DFT results

gas-phase reaction TaF4(OEt) → TaF4(OH) + C2H4 / transition-state theory on r2SCAN-D4//PBE0-D3(BJ) (remark: not checked against measurements) / log10 of the first-order rate coefficient at the high-pressure limit, in s⁻¹, at 200 °C: -10.0 / log10 of the first-order rate coefficient at the high-pressure limit, in s⁻¹, at 300 °C: -5.9 / log10 of the first-order rate coefficient at the high-pressure limit, in s⁻¹, at 400 °C: -3.0
the gas-phase reaction InH2(NiPr2) → InH3 + iPrN=CMe2 / transition-state theory on CCSD(T)//PBE0-D3(BJ) (remark: not checked against measurements) / log10 of the first-order rate coefficient at the high-pressure limit, in s⁻¹, at 200 °C: -0.8 / log10 of the first-order rate coefficient at the high-pressure limit, in s⁻¹, at 300 °C: 1.7 / log10 of the first-order rate coefficient at the high-pressure limit, in s⁻¹, at 400 °C: 3.4
the gas-phase reaction Sn(NiPr2)4 → Sn(NHiPr)(NiPr2)3 + propene / transition-state theory on ωB97M-V//PBE0-D3(BJ) (remark: not checked against measurements) / log10 of the first-order rate coefficient at the high-pressure limit, in s⁻¹, at 200 °C: -15.9 / log10 of the first-order rate coefficient at the high-pressure limit, in s⁻¹, at 300 °C: -10.7 / log10 of the first-order rate coefficient at the high-pressure limit, in s⁻¹, at 400 °C: -7.2
gas-phase reaction Bi(NHMe)3 → BiH(NHMe)2 + HN=CH2 / transition-state theory on PBE0-D3(BJ) (remark: not checked against measurements) / log10 of the first-order rate coefficient at the high-pressure limit, in s⁻¹, at 200 °C: -6.0 / log10 of the first-order rate coefficient at the high-pressure limit, in s⁻¹, at 300 °C: -2.7 / log10 of the first-order rate coefficient at the high-pressure limit, in s⁻¹, at 400 °C: -0.3
gas-phase reaction Pb(OMe)2 → PbH(OMe) + HCHO / transition-state theory on PBE0-D3(BJ)//ωB97M-V (remark: not checked against measurements; the saddle lies below the separated products) / log10 of the first-order rate coefficient at the high-pressure limit, in s⁻¹, at 200 °C: -0.8 / log10 of the first-order rate coefficient at the high-pressure limit, in s⁻¹, at 300 °C: 1.7 / log10 of the first-order rate coefficient at the high-pressure limit, in s⁻¹, at 400 °C: 3.4
gas-phase reaction Pb(NEtMe)2 → Pb(NHMe)(NEtMe) + C2H4 / transition-state theory on CCSD(T)//PBE0-D3(BJ) (remark: not checked against measurements) / log10 of the first-order rate coefficient at the high-pressure limit, in s⁻¹, at 200 °C: -13.8 / log10 of the first-order rate coefficient at the high-pressure limit, in s⁻¹, at 300 °C: -9.0 / log10 of the first-order rate coefficient at the high-pressure limit, in s⁻¹, at 400 °C: -5.6
gas-phase reaction Si(OMe)4 → SiH(OMe)3 + HCHO / transition-state theory on PBE0-D3(BJ) (remark: not checked against measurements) / log10 of the first-order rate coefficient at the high-pressure limit, in s⁻¹, at 200 °C: -21.7 / log10 of the first-order rate coefficient at the high-pressure limit, in s⁻¹, at 300 °C: -15.5 / log10 of the first-order rate coefficient at the high-pressure limit, in s⁻¹, at 400 °C: -11.2
gas-phase reaction BEtCl2 → BHCl2 + C2H4 / transition-state theory on PBE0-D3(BJ) (remark: not checked against measurements) / log10 of the first-order rate coefficient at the high-pressure limit, in s⁻¹, at 200 °C: -7.3 / log10 of the first-order rate coefficient at the high-pressure limit, in s⁻¹, at 300 °C: -3.8 / log10 of the first-order rate coefficient at the high-pressure limit, in s⁻¹, at 400 °C: -1.3
the gas-phase reaction InCl2(NHEt) → InHCl2 + HN=CHMe / transition-state theory on ωB97M-V//PBE0-D3(BJ) (remark: not checked against measurements) / log10 of the first-order rate coefficient at the high-pressure limit, in s⁻¹, at 200 °C: -3.5 / log10 of the first-order rate coefficient at the high-pressure limit, in s⁻¹, at 300 °C: -0.6 / log10 of the first-order rate coefficient at the high-pressure limit, in s⁻¹, at 400 °C: 1.5
the gas-phase reaction WHBr3 → WBr2 + HBr / transition-state theory on CCSD(T)//PBE0-D3(BJ) (remark: not checked against measurements; the program warned about an electronic state; the products need a change of spin) / log10 of the first-order rate coefficient at the high-pressure limit, in s⁻¹, at 200 °C: -19.9 / log10 of the first-order rate coefficient at the high-pressure limit, in s⁻¹, at 300 °C: -13.9 / log10 of the first-order rate coefficient at the high-pressure limit, in s⁻¹, at 400 °C: -9.7
gas-phase reaction W(NMe2)6 → WH(NMe2)5 + MeN=CH2 / transition-state theory on ωB97M(2)//PBE0-D3(BJ) (remark: not checked against measurements) / log10 of the first-order rate coefficient at the high-pressure limit, in s⁻¹, at 200 °C: -15.3 / log10 of the first-order rate coefficient at the high-pressure limit, in s⁻¹, at 300 °C: -10.1 / log10 of the first-order rate coefficient at the high-pressure limit, in s⁻¹, at 400 °C: -6.5
gas-phase reaction Mo(NEt2)5 → MoH(NEt2)4 + EtN=CHMe / transition-state theory on ωB97M-V//PBE0-D3(BJ) (remark: not checked against measurements) / log10 of the first-order rate coefficient at the high-pressure limit, in s⁻¹, at 200 °C: -4.1 / log10 of the first-order rate coefficient at the high-pressure limit, in s⁻¹, at 300 °C: -1.1 / log10 of the first-order rate coefficient at the high-pressure limit, in s⁻¹, at 400 °C: 1.1
gas-phase reaction BH2(NEt2) → BH + HNEt2 / transition-state theory on ωB97M-V//PBE0-D3(BJ) (remark: not checked against measurements; the saddle lies below the separated products; the program warned about an electronic state) / log10 of the first-order rate coefficient at the high-pressure limit, in s⁻¹, at 200 °C: -37.6 / log10 of the first-order rate coefficient at the high-pressure limit, in s⁻¹, at 300 °C: -27.9 / log10 of the first-order rate coefficient at the high-pressure limit, in s⁻¹, at 400 °C: -21.1
the gas-phase reaction RuHF4 → RuF3 + HF / transition-state theory on ωB97M-V//PBE0-D3(BJ) (remark: not checked against measurements; a lower saddle may have been missed) / log10 of the first-order rate coefficient at the high-pressure limit, in s⁻¹, at 200 °C: 7.0 / log10 of the first-order rate coefficient at the high-pressure limit, in s⁻¹, at 300 °C: 8.2 / log10 of the first-order rate coefficient at the high-pressure limit, in s⁻¹, at 400 °C: 9.1
gas-phase reaction TaCl4(NEtMe) → TaHCl4 + MeN=CHMe / transition-state theory on ωB97M(2)//PBE0-D3(BJ) (remark: not checked against measurements; the saddle lies below the separated products) / log10 of the first-order rate coefficient at the high-pressure limit, in s⁻¹, at 200 °C: -5.0 / log10 of the first-order rate coefficient at the high-pressure limit, in s⁻¹, at 300 °C: -1.8 / log10 of the first-order rate coefficient at the high-pressure limit, in s⁻¹, at 400 °C: 0.4
gas-phase reaction SeH(NEt2) → Se + HNEt2 / transition-state theory on r2SCAN-D4//PBE0-D3(BJ) (remark: not checked against measurements; the saddle lies below the separated products; the products need a change of spin) / log10 of the first-order rate coefficient at the high-pressure limit, in s⁻¹, at 200 °C: -0.6 / log10 of the first-order rate coefficient at the high-pressure limit, in s⁻¹, at 300 °C: 1.8 / log10 of the first-order rate coefficient at the high-pressure limit, in s⁻¹, at 400 °C: 3.5